Simulation summary

Formula  Space group  System  Theory  Work function φ [eV]
CoPdSi  P4/nmm  (100) surface, 3.5 Å film  DFT (PBEsol)  4.86
InRu4Sc5  P4/mmm  (101)-oriented surface, 9.4 Å film  r2SCAN+rVV10  3.66
AlSnS2  I4/mcm  (100) surface, 3.9 Å film  r2SCAN meta-GGA  5.05
Al2GaPdLa  -  (100) slab, about 9 Å thick ({100} on the underlying tetragonal axes)  r2SCAN meta-GGA  3.90
PdTiZr2Te8  Pm  two-dimensional crystal, 1 layer  optB88-vdW  4.81
ZrLiSe2  -  (11-20) slab, about 11 Å thick  HSE06 hybrid DFT  4.14
Y4SeS2  R-3m  (10-11)-oriented surface, 10.0 Å film  r2SCAN meta-GGA  3.36
Ti4VN4  I4/m  (001) surface, 4.2 Å film  r2SCAN meta-GGA  2.89
GaCu2Ca2  Immm  (100)-oriented surface, 8.5 Å film  mBEEF  3.18
SnIrRuMg  F-43m  (110)-oriented surface, 8.9 Å film  DFT (PBEsol)  4.54
Mg3ZrAu2  Pmc21  (110) surface, 8.1 Å film  HSE06 hybrid DFT  3.67
hexagonal ZrO  P-62m  (10-10) surface, 12.1 Å film  HSE06 hybrid DFT  3.67